Computed values

Task: estimate the HSE06 result for K2U2HfS6 [C2/m].
Answer: calculated least direct gap 0.54 eV

Task: estimate the r2SCAN result for La3Pt8Ge3 [C2/m].
Answer: resistivity times mean free path along worst axis 33.1 ×10⁻¹⁶ Ω m²

Q: What does r2SCAN give for orthorhombic Y2NiRhGa4 [No. 38]?
A: The permittivity at 633 nm (ε1) is -3.2 and the permittivity at 633 nm (ε2) is 23.

Task: estimate the r2SCAN result for monoclinic Ba2PdPtAu6 [No. 12].
Answer: reflectance (450 nm) 52 %, reflectance (550 nm) 50 %, reflectance (633 nm) 48 % and reflectance (650 nm) 49 %